Computed values

r²SCAN gives monoclinic Nb2Mo3 intermetallic (No. 12) (-1% uniaxial strain along [100]) a longest Mo bond length in the first coordination shell of 2.799 Å and a mean ε_trans of 0.357 %.

GGA-PBEsol predicts that LiAuSe2 (C2/c) has a DOS at the Fermi level of 0.164 states/eV per atom.

GGA-PBE predicts that monoclinic lutetium tantalum niobium oxide Lu2TaNbO8 (No. 3) has a computed direct band gap of 3.744 eV.

LDA gives rhombohedral ordered Ga0.5Al0.5Sb (No. 160) a V/N of 28.0 Å^3/atom.